Q: What does vdW-DF3-opt1 give for TaW2Ge6 (C222, #21)?
A: The enthalpy of formation is -0.01 eV/atom.